Computed values

PBEsol ΔSCF on r2SCAN+rVV10 geometries predicts that an O atom (bonded to C and Si, and to Hf of the surface) of intact adsorbed SiMe3(OMe) on bare monoclinic HfO2(-111) (coverage 0.76 per nm²) (remark: not checked against measurements) has a core-level O 1s binding-energy shift (relative to O bonded to C and Si in gaseous SiMe3(OMe)) of 0.64 eV.
HSE06 ΔSCF on r2SCAN geometries predicts that an O atom (neighbours Ga at 1.83 Å (which has 4 O), Ga at 1.97 Å (5 O), In at 2.16 Å (5 O); 3.82 Å from the defect) at an O vacancy (charge 0; the missing O was bonded to 1 Ga and 2 Zn; nearest metals Zn at 1.5 Å, Ga at 1.7 Å, Zn at 1.9 Å, Ga at 3.2 Å and In at 3.6 Å) in amorphous InGaZnO_x (In/Ga/Zn molar ratio 1/4/1) (remark: not checked against measurements; a learned potential made the glass; includes a lasting rearrangement of the glass) has an O 1s XPS binding energy shift vs. the mean over O atoms in the defect-free film of -0.20 eV.
HSE06 ΔSCF gives an O atom (bonded to 2 Si at 1.64 to 1.65 Å with an angle of 139°; 2.3 Å from the defect's centre; 2.6 Å into the amorphous SiO2 from the interface at the Ga face (0001) of GaN) at an O vacancy (charge 0; 0.7 Å into the amorphous SiO2 from the interface at the Ga face (0001) of GaN) in a stack of SiO2/GaN (polar faces) (remark: atoms' shifts narrowly missed their lab check; one small model of the interface) an O 1s chemical shift relative to the same atom in the absence of the defect of -0.24 eV.
LAK ΔSCF on r2SCAN geometries gives an O atom (neighbours Ga at 1.82 Å (which has 4 O), Ga at 1.89 Å (4 O), In at 2.12 Å (6 O); 2.58 Å from the defect) at interstitial H (charge -1; as H on metal; nearest metals Ga at 1.7 Å, Zn at 1.7 Å, Zn at 2.7 Å, Ga at 3.3 Å and Ga at 3.3 Å) in amorphous InGaZnO4 (remark: not checked against measurements; a learned potential made the glass; usually not the lowest form at this charge; includes a lasting rearrangement of the glass; without the cell's charged background, about 0.2 eV higher per unit of positive charge) an O 1s XPS binding energy shift vs. the mean over O atoms in the defect-free film of -0.13 eV.
PBEsol ΔSCF on r2SCAN+rVV10 geometries gives an O atom (in CO2; bonded to C) of reacted CO2 (inserted into a surface Si-Si bond) on Si(100)(2×1) with 0.5 ML NH2 and 0.5 ML H paired on each dimer, with NH2 confined to one side of the row (adsorbed at an areal density of 0.85/nm²) (remark: not checked against measurements; other products may be lower; less sure, as electrons probably drifted into a level that the hole pulls down) an O 1s binding energy shift relative to O bonded to C in gas-phase CO2 of -6.14 eV.
r2SCAN ΔSCF gives an O atom (neighbours Zn at 1.99 Å (which has 4 O), In at 2.09 Å (6 O), In at 2.18 Å (5 O), In at 2.41 Å (6 O); 2.6 Å from the defect) at interstitial H (charge -1; as H on metal; nearest metals In at 1.9 Å, In at 2.0 Å, In at 2.9 Å, In at 3.1 Å and In at 3.3 Å) in amorphous In-Zn-O with In:Zn = 5:1 (remark: not checked against measurements; a learned potential made the glass; usually not the lowest form at this charge; includes a lasting rearrangement of the glass; without the cell's charged background, about 0.2 eV higher per unit of positive charge) an O 1s XPS binding energy shift vs. the mean over O atoms in the defect-free film of -0.26 eV.
HSE06 ΔSCF on r2SCAN geometries gives the vacancy-Ta pair (V_Hf–Ta_Hf) in ordered Hf0.5Zr0.5O2 in Pc (polar orthorhombic phase, Hf and Zr in alternate (001) planes, charge -3, atom: O with 2 Zr at 2.05 to 2.10 Å and 1 Hf at 2.12 Å, 2.3 Å from the defect) (remark: such values missed their lab check) an oxygen 1s core-electron binding energy minus its value at the same site in the defect-free lattice of -1.26 eV and an O 1s core-level binding energy shift relative to the average over O sites in the perfect crystal of -1.03 eV.
r2SCAN ΔSCF on HSE06 geometries predicts that an O atom (bonded to 1 Si at 1.67 Å, 1 Zn at 1.89 Å and 1 In at 2.08 Å; 2.6 Å from the defect's centre; 0.5 Å into the amorphous SiO2 from the interface) at an O vacancy with added 2 F (charge 0; 1.8 Å into the amorphous SiO2 from the interface) in a stack of a-SiO2/a-InGaZnO4 stack (model 2) (remark: atoms' shifts narrowly missed their lab check; one small model of the interface) has an O 1s chemical shift relative to the same atom in the absence of the defect of -0.50 eV.